## removal of a neutral NH2 fragment from AlH(NH2)2⁺ in vacuum to leave AlH(NH2)⁺
ωB97M-V//ωB97X-D3(BJ) results
remark: not checked against measurements
reaction energy for dissociation at 0 K: 2.20 eV